Q: What does r2SCAN+rVV10 give for AgCuGa2O4 (space group P-6m2, No. 187)?
A: The theoretical smallest direct gap is 1.51 eV.